Simulation summary

## Sc2ZrNbN4 (P4/mmm)
DFT (r2SCAN) results
magnetic moment: 0.00 μB/atom

## Ra2GeO4 (Pnma)
DFT (r2SCAN) results
magnetic moment: 0.00 μB/atom